Computed values

According to r2SCAN+rVV10, Sr4BiAs2 (I-42d) has a NN Sr–As separation of 3.12 angstrom and a NN Sr–Bi separation of 3.30 angstrom. According to DFT-r2SCAN, SrMg11Ni (C2/m) has a NN Mg–Ni separation of 2.77 angstrom, a shortest Mg–Mg distance of 2.85 angstrom and a NN Sr–Mg separation of 3.59 angstrom.